We ran rev-vdW-DF2 on the band of the S-O stretch of O bonded to S (one mode per cell) at the reacting site after the step OH* + MeSO3H → O3SMe* + H2O on hydroxylated m-HfO2(-111) with 2.3 terminal and 2.3 bridging OH groups per nm² (1.3 nm² cell) (remark: such values missed their lab check in r2SCAN+rVV10; the product may have lower forms) and found that its harmonic frequency is 1203 cm-1.
When an ordered monolayer of the alcohol C10H5F17O (R-OH → RO* + H*, R = 1H,1H,2H,2H-perfluorodecyl, H* on a surface anion) on bare tetragonal SrTiO3(001), TiO2-ended (2.2 molecules per nm², 2 per cell) is calculated with BEEF-vdW on rev-vdW-DF2 geometries (remark: not checked against measurements), the ΔE_rxn per molecule (vs uncoated surface + gas, negative if favourable) is -1.98 eV.
When In diffusing by the vacancy mechanism in molybdenum mononitride (space group Pnma, #62) (on Mo's site, paired with a vacancy of Mo, axes b < c < a) is calculated with optB86b-vdW on r2SCAN geometries (remark: the same calculation in r2SCAN missed its lab check; the perfect host can distort, which makes this less sure; a structure wasn't relaxed in its final electronic state), the diffusion activation energy at constant vacancy concentration is 2.50 eV.
When a Si atom (in C3H9ClSbSeSi; bonded to 3 C and Se) of the adsorbed product of the step O-SbCl2* + Se(SiMe3)2 → O-SbCl(Se(SiMe3))* + SiMe3Cl (earlier: SbCl3 binds at O-H and loses Cl as HCl) on α-cristobalite SiO2(101) with 4.9 single silanols per nm² (coverage 0.61 per nm²) is calculated with HSE06 ΔSCF on r2SCAN+rVV10 geometries (remark: its lab check passed, but had no case like this; the product may have lower forms; less sure, as electrons probably drifted into a level that the hole pulls down), the Si 2p3/2 binding energy (referenced to the vacuum level of the adsorbate-free surface, calibrated to one measured line) is 105.95 eV and the silicon 2p3/2 core-electron binding energy shift (ΔCEBE) from the same level in the substrate is -2.74 eV.
When a Ca_Ga-Cl_O pair in beta-gallium oxide (charge +1, spin 1/2, on the O site with 3 Ga at a mean 1.91 Å and the Ga site with 6 O at a mean 2.00 Å, about C1 symmetry, nucleus: Ga with 6 O at 1.92 to 2.07 Å, 2.07 Å from the atom with the most spin) is calculated with DD-PBE0 on HSE06 geometries, the nuclear quadrupole coupling constant (NQCC) of gallium-69 is 15.6 MHz and the spin-up minus spin-down electron count in the atom's Voronoi cell is -0.006 electrons.
When Va_O in ceria (CeO2) (space group Fm-3m, #225) (net spin 1 μB at charge +1 and 2 μB at charge 0) is calculated with DD-r2SCAN (remark: such values missed their lab check), the Franck–Condon energy E_FC in final charge state +1, from the ground-state geometry of initial charge state 0 is 0.53 eV, the S (q = +1, from the q = 0 geometry) is 8.6, the ħω_eff, charge state q = +1, along the +1/0 configuration coordinate is 59 meV, the ħω_eff, charge state q = 0, along the +1/0 configuration coordinate is 48 meV and the FWHM at 0 K of the luminescence from hole capture by a centre of charge 0 is 0.32 eV.
We ran DFT (r2SCAN) on vanadium (space group Im-3m, #229) (in tension along [100], other stresses relaxed) and found that its separation of the neighboring vanadium atoms pulled apart most under tensile loading to 0% strain is 2.982 Å, its separation of the neighboring vanadium atoms pulled apart most under tensile loading to 1% strain is 3.012 Å, its separation of the neighboring vanadium atoms pulled apart most under tensile loading to 2.5% strain is 3.057 Å and its separation of the neighboring vanadium atoms pulled apart most under tensile loading to 5% strain is 3.132 Å.
When a Hf_Si-O_N pair in beta-silicon nitride (space group P6_3/m, #176) (charge 0, spin 1/2, on the N site with 3 Si at a mean 1.73 Å, about Cs symmetry, nucleus: Si with 1 O at 1.70 Å and 3 N at 1.70 to 1.71 Å, 3.29 Å from the atom with the most spin) is calculated with DD-PBE0 on HSE06 geometries (remark: this charge is never the stable one), the spin-up minus spin-down electron count in the atom's Voronoi cell is 0.004 electrons.